Simulation summary

BaAg2SiTe2S2 (#5)
functional: r2SCAN+rVV10
electron effective mass at 23° from [101]: 0.42 m_e
me* along b: 0.71 m_e
electron effective mass at 5° from [10−1]: 0.77 m_e

MnInF6 (#2)
functional: r2SCAN+U
calculated band gap: 1.45 eV

LaNiP2 (#119)
functional: r2SCAN
bulk modulus B0: 113 GPa

LaFe2Al3 (#191)
functional: r2SCAN
plasma frequency: 3.81 eV
rms electron group velocity at EF: 4.13 ×10⁵ m/s
figure of merit ρ0λ: 16.8 ×10⁻¹⁶ Ω m²
ωp,min: 3.77 eV
highest plasma frequency ωp in any direction: 3.84 eV
ρλ product along the best axis: 15.2 ×10⁻¹⁶ Ω m²

LaFeCoGe2 (#119)
functional: r2SCAN
worst-axis resistivity scaling figure of merit ρ0 × λ: 55.5 ×10⁻¹⁶ Ω m²

Cs5PbS4 (#59)
functional: r2SCAN+rVV10
mean Cs Bader volume: 40.9 Å^3
mean Pb Bader volume: 28.9 Å^3
mean S Bader volume: 41.4 Å^3

α-GaO(OH) (#62)
functional: r2SCAN + spin-orbit coupling
valence-band spin splitting Δv: 0.00 meV
valence-band linear Rashba/Dresselhaus spin-splitting coefficient: 0.00 eV Å
spin splitting ΔCB: 0.00 meV
SOC-induced spin-splitting parameter α (conduction band): 0.00 eV Å

SnF2 (#136)
functional: r2SCAN
energy offset between the first and second valence bands: 1.39 eV